Simulation summary

Q: What does LDA give for monoclinic C<sub>5</sub>H<sub>8</sub>Se<sub>3</sub> [C2/c]?
A: The direction-averaged hole mass m<sub>h</sub> (harmonic mean) is 2.182 m0.

Task: estimate the r²SCAN result for tetragonal Rb<sub>2</sub>CdGeTe<sub>4</sub> [I-42m].
Answer: direction-averaged hole mass m<sub>h</sub> (harmonic mean) 0.781 m0